Simulation summary

* Ni3Al (space group Pm-3m), randomly placed Al vacancies, 2.9 per 100 lattice sites, or 12% of the Al sites, begun with parallel moments: GGA-PBEsol root-mean-square displacement of the atoms from their lattice sites 0.04 Å, largest principal strain against the perfect crystal at equal volume (in any cell, uncertain by up to 2 points) 0.2 %
* W (space group No. 229), random distribution of Ge on the W sublattice, 12.0 defects per 100 lattice sites: GGA-PBEsol root-mean-square displacement of the atoms from their lattice sites 0.04 Å, largest principal strain against the perfect crystal at equal volume (in any cell, uncertain by up to 2 points) 0.2 %